KC3O5N4H (P-1)
functional: r²SCAN+SOC
valence spin splitting: 0.00 meV
valence spin splitting coefficient α: 0.00 eV Å
conduction spin splitting: 0.00 meV
conduction spin splitting coefficient α: 0.00 eV Å